Calculated properties

compound; symmetry; theory; result
ScTaC2; Imma; r²SCAN; density of states within about 0.4 eV of the Fermi level 0.151 states/eV per atom
MgSnO2; P4mm; vdW-DF-cx; volume 17 Å³ per atom